r²SCAN molecular dynamics predicts that a recoiling Ga atom in GaP (F-43m) (bonded to 4 P, 144-atom cell at 0 K, kicked about 3° off [-1-1-1], 68° from pointing at a bonded neighbour, on a line that passes 2.1 Å from the P atom 4.0 Å ahead, one trajectory after a recoil of 9.95 eV) has an E_kin of the PKA at 58.98 fs of 2.88 eV, an E_kin of the PKA at 87.47 fs of 0.95 eV, an E_kin of the PKA at 129.21 fs of 0.26 eV, an E_kin of the PKA at 197.04 fs of 0.03 eV, an E_kin of the PKA at 290.95 fs of 0.30 eV and an E_kin of the PKA at 437.05 fs of 0.22 eV. r²SCAN molecular dynamics gives the Sb primary knock-on atom (PKA) in GaSb (F-43m) (144-atom simulation box at 0 K, one trajectory at recoil energy 14.3 eV, 4 bonded Ga neighbours, knock-on along [-0.2 -1 -0.57] at 29° to the direction towards one of them, Ga atom 2.3 Å forward along the recoil axis and 1.3 Å off it) an E_kin of the PKA at 78.31 fs of 2.17 eV, an E_kin of the PKA at 115.21 fs of 0.50 eV, an E_kin of the PKA at 175.62 fs of 0.02 eV, an E_kin of the PKA at 258.12 fs of 0.14 eV, an E_kin of the PKA at 385.62 fs of 0.42 eV and an E_kin of the PKA at 573.12 fs of 0.55 eV. r²SCAN molecular dynamics predicts that the O primary knock-on atom (PKA) in GaInO4Zn (layered, Ga/Zn ordering, b < a < c, PKA with 2 Ga and 2 Zn nearest neighbours, 182 atoms at 0 K, fired in the [0.39 -1 -0.17] direction, 62° from the closest bond, track passing 0.5 Å from the O atom 4.2 Å ahead, one simulation of a 14.3 eV kick) (remark: may be off, as a trajectory didn't conserve energy well) has an E_kin of the PKA at 2.57 fs of 13.67 eV, an E_kin of the PKA at 4.29 fs of 12.87 eV, an E_kin of the PKA at 6.03 fs of 12.01 eV, an E_kin of the PKA at 8.74 fs of 10.76 eV, an E_kin of the PKA at 12.58 fs of 8.74 eV and an E_kin of the PKA at 19.1 fs of 4.95 eV. r²SCAN molecular dynamics gives the O primary knock-on atom (PKA) in HfO2 (192-atom baddeleyite supercell (monoclinic, a < b < c, β = 99°) at 0 K, recoiling atom bonded to 4 Hf, launched along [-0.2 -0.29 -1] 33° away from a bonded-neighbour direction, passing the O atom 2.5 Å ahead at 0.9 Å, one trajectory, recoil energy 42.8 eV) an E_kin of the PKA at 27.77 fs of 5.68 eV, an E_kin of the PKA at 42.01 fs of 3.03 eV, an E_kin of the PKA at 63.7 fs of 0.48 eV, an E_kin of the PKA at 93.75 fs of 0.66 eV, an E_kin of the PKA at 139.35 fs of 1.19 eV and an E_kin of the PKA at 209.13 fs of 0.20 eV. r²SCAN molecular dynamics gives the Se primary knock-on atom (PKA) in Se2W (2H polytype, coordination 3 to W, 150-atom box at 0 K, r2SCAN+rVV10-relaxed lattice, recoil direction about 3° from [0001], 47° away from a neighbour bond, impact parameter 0.2 Å relative to the Se atom 3.3 Å ahead, single 42.8 eV recoil trajectory) an E_kin of the PKA at 62.37 fs of 0.33 eV, an E_kin of the PKA at 92.64 fs of 0.08 eV, an E_kin of the PKA at 138.68 fs of 0.08 eV, an E_kin of the PKA at 209.48 fs of 0.96 eV, an E_kin of the PKA at 311.07 fs of 0.24 eV and an E_kin of the PKA at 462.72 fs of 0.72 eV. r²SCAN molecular dynamics predicts that the W primary knock-on atom (PKA) in S2W (2H polytype, 6-fold S-coordinated, 150-atom supercell at 0 K, r2SCAN+rVV10 lattice constants, recoil along [-1 0.5 0.5 0.29], 24° from the nearest bond direction, impact parameter 1.0 Å to the S atom 2.2 Å ahead, single trajectory at a 20.6 eV recoil) has an E_kin of the PKA at 10.19 fs of 17.51 eV, an E_kin of the PKA at 12.81 fs of 15.84 eV, an E_kin of the PKA at 18.51 fs of 12.00 eV, an E_kin of the PKA at 28.21 fs of 7.86 eV, an E_kin of the PKA at 41.76 fs of 6.12 eV and an E_kin of the PKA at 64.7 fs of 4.99 eV. r²SCAN molecular dynamics predicts that the Si primary knock-on atom (PKA) in N2OSi2 (sinoite, lattice a > b > c, PKA coordinated by 3 N + 1 O, 200 atoms, T = 0 K, launched ≈3° off [-100], 15° off the direction to a bonded neighbour, its line missing the Si atom 3.1 Å ahead by 0.2 Å, E_PKA = 27.1 eV, one trajectory) has an E_kin of the PKA at 36.25 fs of 0.15 eV, an E_kin of the PKA at 55.55 fs of 0.25 eV, an E_kin of the PKA at 82.85 fs of 1.80 eV, an E_kin of the PKA at 124.16 fs of 1.31 eV, an E_kin of the PKA at 185.35 fs of 0.08 eV and an E_kin of the PKA at 276.58 fs of 0.06 eV. r²SCAN molecular dynamics gives the O primary knock-on atom (PKA) in MgO (Fm-3m) (184-atom simulation box at 0 K, one trajectory at recoil energy 81 eV, 6 bonded Mg neighbours, knock-on along [0.63 1 -0.58] at 40° to the direction towards one of them, Mg atom 3.5 Å forward along the recoil axis and 0.9 Å off it) an E_kin of the PKA at 28.02 fs of 8.41 eV, an E_kin of the PKA at 41.76 fs of 2.48 eV, an E_kin of the PKA at 61.56 fs of 1.04 eV, an E_kin of the PKA at 93.65 fs of 1.43 eV, an E_kin of the PKA at 138.86 fs of 1.52 eV and an E_kin of the PKA at 209.22 fs of 0.75 eV.